Calculated properties

HSE predicts that a $\mathrm{Si_{i}}$ center in 4H-SiC (4H polytype, charge -1, spin 1/2, about C1 symmetry, nucleus: Si with 2 C at 1.79 to 1.85 Å and 3 Si at 2.04 to 2.48 Å, part of the defect and with the most spin) (remark: this charge is never the stable one) has a site spin magnetisation (Voronoi-cell integration) of 0.390 electrons, an integrated s spin density inside the atomic PAW sphere of 0.025 electrons, a net p-electron spin within the atom's projector augmented-wave sphere of 0.167 electrons and a N$_{d}$↑ − N$_{d}$↓ in the atom's PAW sphere of 0.009 electrons.
DD-PBE0 on HSE06 geometries predicts that a vacancy of Si next to interstitial H in diamond cubic Si (space group Fd-3m) (charge 0, spin 1/2, about Cs symmetry, nucleus: Si with 4 Si at 2.35 to 2.36 Å, 3.81 Å from the atom with the most spin, mean of 2 alike) has a site spin magnetisation (Voronoi-cell integration) of 0.038 electrons.
PBEsol on HSE06 geometries gives a vacancy of Hf in HfO2 (space group Pca21) (charge -3, spin 1/2, about C1 symmetry, nucleus: Hf with 7 O at 2.00 to 2.31 Å, 4.15 Å from the atom with the most spin) (remark: this charge is never the stable one; the electron may be partly the host's own) a site spin magnetisation (Voronoi-cell integration) of 0.008 electrons.
HSE predicts that a $\mathrm{Pt_{Si}}$ center in β-Si$_{3}$N$_{4}$ (charge +1, spin 1/2, about Cs symmetry, nucleus: Pt with 4 N at 1.84 to 2.00 Å, part of the defect and with the most spin) has a site spin magnetisation (Voronoi-cell integration) of 0.393 electrons, an integrated s spin density inside the atomic PAW sphere of -0.001 electrons, a net p-electron spin within the atom's projector augmented-wave sphere of 0.026 electrons and a N$_{d}$↑ − N$_{d}$↓ in the atom's PAW sphere of 0.319 electrons.
DD-PBE0 on HSE06 geometries predicts that $\mathrm{F_{i}}$–$\mathrm{V_{Ge}}$ in diamond-cubic Ge (at the measured lattice, charge -2, spin 1/2, about C1 symmetry, nucleus: Ge with 4 Ge at 2.46 to 2.52 Å, 2.52 Å from the atom with the most spin) (remark: probably depends on the cell's size; sensitive to the k-mesh) has a site spin magnetisation (Voronoi-cell integration) of 0.053 electrons.
DD-PBE0 on HSE06 geometries gives a $\mathrm{P_{Si}}$ center in α-quartz SiO$_{2}$ (charge 0, spin 1/2, about C2 symmetry, nucleus: Si with 4 O at 1.60 to 1.62 Å, 4.5 Å from the atom with the most spin, mean of 2 alike) (remark: this charge is never the stable one) a site spin magnetisation (Voronoi-cell integration) of 0.000 electrons.
PBEsol on HSE06 geometries predicts that a $\mathrm{Fe_{i}}$ center in zincblende SiGe (an ordered alloy, charge 0, spin 1, about Td symmetry, nucleus: Ge with 4 Si at 2.39 to 2.42 Å and 1 Fe at 2.80 Å, 2.8 Å from the atom with the most spin, mean of 6 alike) has a site spin magnetisation (Voronoi-cell integration) of -0.012 electrons.
HSE gives a vacancy of Si in HfSiO4 (space group I41/amd) (charge -3, spin 1/2, about Cs symmetry, nucleus: Hf with 8 O at 1.91 to 2.35 Å, 4.5 Å from the atom with the most spin) (remark: this charge is never the stable one) a site spin magnetisation (Voronoi-cell integration) of 0.001 electrons and a N$_{d}$↑ − N$_{d}$↓ in the atom's PAW sphere of 0.002 electrons.
DD-PBE0 on HSE06 geometries predicts that F on O's site in hexagonal La2O3 (space group P-3m1) (charge 0, spin 1/2, on the O site with 6 La at a mean 2.73 Å, about C3v symmetry, nucleus: La with 7 O at 2.33 to 2.75 Å, 3.86 Å from the atom with the most spin, mean of 3 alike) (remark: this charge is never the stable one; the defect's images may have set the spin's place) has a site spin magnetisation (Voronoi-cell integration) of 0.006 electrons.
DD-PBE0 on HSE06 geometries gives $\mathrm{Zn_{i}}$–$\mathrm{N_{O}}$ in wurtzite ZnO (charge +2, spin 1/2, about C1 symmetry, nucleus: Zn with 3 O at 1.85 to 2.20 Å, 1 N at 1.97 Å and 2 Zn at 2.48 to 2.67 Å, 1.97 Å from the atom with the most spin) a site spin magnetisation (Voronoi-cell integration) of 0.008 electrons.
r2SCAN on HSE06 geometries predicts that a $\mathrm{V_{P}}$ center in zincblende InP (charge +2, spin 1/2, about C3v symmetry, nucleus: P with 4 In at 2.51 to 2.59 Å, 2.51 Å from the atom with the most spin, mean of 6 alike) (remark: this charge is never the stable one) has a site spin magnetisation (Voronoi-cell integration) of 0.017 electrons.
r2SCAN on HSE06 geometries predicts that a $\mathrm{Co_{Ga}}$ center in monoclinic Ga$_{2}$O$_{3}$ (charge -1, spin 3/2, on the Ga site with 6 O at a mean 2.00 Å, about Cs symmetry, nucleus: Co with 6 O at 2.00 to 2.18 Å, part of the defect and with the most spin) has a site spin magnetisation (Voronoi-cell integration) of 2.680 electrons.
r2SCAN on HSE06 geometries gives interstitial O in HfZrO4 (space group Pc) (polar orthorhombic phase, Hf and Zr in alternate (001) planes, charge -1, spin 1/2, about C1 symmetry, nucleus: Hf with 8 O at 2.05 to 2.33 Å, 4.32 Å from the atom with the most spin) (remark: this charge is never the stable one) a site spin magnetisation (Voronoi-cell integration) of 0.018 electrons.
DD-PBE0 on HSE06 geometries gives a $\mathrm{P_{Ga}}$ center in cubic GaAs (charge +1, spin 1/2, about C3v symmetry, nucleus: As with 4 Ga at 2.45 Å, 7.99 Å from the atom with the most spin, mean of 6 alike) a site spin magnetisation (Voronoi-cell integration) of 0.003 electrons.
HSE predicts that a $\mathrm{P_{Al}}$ center in alpha-Al$_{2}$O$_{3}$ (space group R$\bar{3}$c, No. 167) (charge -3, spin 1/2, about C1 symmetry, nucleus: P with 2 O at 1.87 to 1.94 Å, part of the defect and with the most spin) (remark: this charge is never the stable one) has a site spin magnetisation (Voronoi-cell integration) of 0.577 electrons, an integrated s spin density inside the atomic PAW sphere of 0.010 electrons, a net p-electron spin within the atom's projector augmented-wave sphere of 0.371 electrons and a N$_{d}$↑ − N$_{d}$↓ in the atom's PAW sphere of 0.018 electrons.
HSE gives $\mathrm{V_{O}}$–$\mathrm{V_{O}}$ in bixbyite Y$_{2}$O$_{3}$ (charge +1, spin 1/2, about C2 symmetry, nucleus: Y with 5 O at 2.18 to 2.30 Å, 3.62 Å from the atom with the most spin, mean of 2 alike) a site spin magnetisation (Voronoi-cell integration) of 0.132 electrons, an integrated s spin density inside the atomic PAW sphere of 0.005 electrons, a net p-electron spin within the atom's projector augmented-wave sphere of 0.031 electrons, a N$_{d}$↑ − N$_{d}$↓ in the atom's PAW sphere of 0.039 electrons and a f-projected spin magnetization within the atom's PAW sphere of 0.003 electrons.
PBEsol on HSE06 geometries predicts that $\mathrm{V_{Si}}$–$\mathrm{F_{O}}$ in Si$_{2}$N$_{2}$O (space group Cmc2$_{1}$, No. 36) (charge -1, spin 1, about C1 symmetry, nucleus: Si with 1 O at 1.62 Å and 3 N at 1.68 to 1.74 Å, 1.68 Å from the atom with the most spin) has a site spin magnetisation (Voronoi-cell integration) of 0.007 electrons.